Computed values

Formula & Space group & Case & Theory & Remark & Result \\
\hline
TiAl2 & P63/mmc & - & revTPSS & - & density of states within about 0.4 eV of the Fermi level 0.492 states/eV per atom \\
TaWS2Te2 & P-6m2 & Nb substituting for Ta, 11.1% Nb & OFR2 & doubtful: the cells may differ in a second way, such as a distortion that only some of them made, so their differences needn't come from the stated change & density of states within about 0.4 eV of the Fermi level 0.608 states/eV per atom \\
HfTaSe & P4/nmm & 2D sheet, 2 layers & HSE06+D3(BJ) & - & work function 4.0 eV \\
TiNi2Si6 & P-3m1 & (10-10) surface, 12.8 Å film & vdW-DF & doubtful: it includes the strain energy of another functional's geometry & surface energy 1.1 J/m2 \\
La3Ti2N6 & I4/mmm & (101) surface, 11.6 Å film & GGA-PBEsol & - & surface energy 1.3 J/m2 \\
In7AlP2As6 & Pmm2 & N-on-P substitution (next to 4 In), 1 in 4 & r²SCAN & - & substitution energy 1.3 eV \\
Rb2H2Te & C2/c & - & GGA-PBEsol & - & volume 30 Å³/atom \\
Ba2MgF6 & - & (100)-oriented film, about 8 Å thick (on the ordered crystal's own axes), with Br for the outermost F & LDA & - & electron affinity 1.9 eV \\